Compound & Symmetry & Method & Remark & ΔH_f [eV/atom] \\
\hline
Hf-W-Ru compound Hf2WRu & P4/mmm, no. 123 & DFT-HSE06 & doubtful: it includes the strain energy of another functional's geometry & -0.3 \\
V4InC2As & P-6m2, no. 187 & r2SCAN-L & - & -0.5 \\
CsNaCrCl6 & P312 & DFT-r2SCAN & - & -1.6 \\
KBr2Cl & R-3m, no. 166 & DFT-PBEsol & - & -1.0 \\
zinc scandium indium oxide Zn2Sc3InO8 & R-3m, no. 166 & MACE-MPA-0 (machine-learned potential) & - & -2.7 \\
zinc indium aluminum selenide Zn3InAlSe6 & R3, no. 146 & DFT-PBEsol & - & -0.7 \\
InAgSSe & R-3m, no. 166 & MACE-MPA-0 (machine-learned potential) & - & -0.3 \\
LiZnBO3 & P-1, no. 2 & r2SCAN+D3(BJ)-ATM & doubtful: it includes the strain energy of another functional's geometry & -2.3 \\
LuGa4AlP6 & P3m1 & DFT-HSE06 & - & -0.6 \\
Ta2Zr4C3 & P3m1 & DFT-r2SCAN & - & -0.7 \\
Zr-Cu-Zn compound Zr3CuZn2 & P4mm, no. 99 & DFT-PBEsol & - & -0.2 \\
CsScSSe & R3m & DFT-PBEsol & - & -1.7 \\
calcium indium lead bromide CaIn2PbBr6 & R3, no. 146 & r2SCAN+SOC & - & -1.4 \\
SrAsPN4 & Cc & PET-MAD-S 1.6 (machine-learned potential) & - & -0.6 \\
W-Mo-Al compound W2MoAl & Ama2, no. 40 & PET-MAD-S 1.6 (machine-learned potential) & - & -0.1 \\
BiSbSTe2 & C2/m, no. 12 & SevenNet-0+D3(BJ) (machine-learned potential) & - & -0.2 \\